## MoP2O7 (Pa-3)
r²SCAN+U results
E_form: -2.30 eV per atom